Computed values

According to r2SCAN+rVV10 with HSE06 band edges, a Tm-for-In substitution in ordered InAs$_{0.75}$P$_{0.25}$ (Pmm2, orthorhombic) (1b (0 0.5 0.02), allowed μ$_i$ giving the lowest defect E$_{form}$) has a formation energy with the Fermi level at midgap of 1.74 eV.

According to r2SCAN with HSE06 band edges, a H self-interstitial in NaBH$_4$ (P4$_2$/nmc, tetragonal) (reservoirs: phases into which the host would decompose) has a formation energy with the Fermi level at midgap of 2.43 eV.

According to r2SCAN with HSE06 band edges, a Mg-for-Al substitution in kyanite-type Al$_2$GeO$_5$ (P-1, triclinic) (2i site, fractional coordinates 0.45, 0.71, 0.7, growth regime where this defect forms most readily) (remark: further charges may be stable) has a formation energy with the Fermi level at midgap of 0.24 eV.

According to r2SCAN+rVV10 with HSE06 band edges, a Si-for-Ga substitution in Ga$_2$TeS$_2$ (Cc, monoclinic) (Wyckoff site 4a, (x, y, z) = (0, 0.07, 0), atomic chemical potentials minimizing the defect formation energy) (remark: further charges may be stable) has a formation energy with the Fermi level at midgap of 0.80 eV.